Calculated properties

According to r2SCAN ΔSCF on r2SCAN+rVV10 geometries, a Si atom (in ClH2Si; bonded to 2 H and Cl, and to 3 Cu of the surface) of reacted SiH3Cl (split into ClH2Si (on Cu) and H (on Cu)) on clean Cu(111) surface (coverage 1.14 per nm²) (remark: its lab check passed, but had no case like this; other products may be lower) has a core-level Si 2p3/2 binding energy (from the Fermi level, calibrated to one measured line) of 100.27 eV.
According to optB88-vdW//rev-vdW-DF2, the surface reaction cyclo[C(CHCH)CHCHCHCH](ads) → cyclo[C(CHC)CHCHCHCH](ads) + H(ads) on Ir(111) (remark: not checked against measurements) has a reaction energy (each species adsorbed separately) of 0.10 eV.